First-principles data

We ran hybrid DFT (HSE06) on the As_{Si}-Si_{C} complex in 4H-carborundum (remark: As_Si–Si_C(+1) can rearrange into a lower defect; As_Si–Si_C can rearrange into a lower defect; shallow levels aren't counted) and found that its upper limit of the stable charge-state range is 1 e.

We ran r2SCAN with HSE06 band edges on the Au_{Ti} defect in rutile (titania) (in the growth that favours it most) (remark: further charges may be stable) and found that its defect formation energy at mid-gap is 3.30 eV.

When a ScNb₄C₄(110) slab [I4/m, tetragonal] (terminated by a half layer of Sc, with NbC beneath) is calculated with DFT (r2SCAN), the γ_surf is 2.45 J m-2.

We ran DFT (r2SCAN) on TiMn2P12 [C2/c] and found that its minimum Mn–P interatomic distance is 2.19 Å, its minimum P–P interatomic distance is 2.19 Å and its minimum Ti–P interatomic distance is 2.56 Å.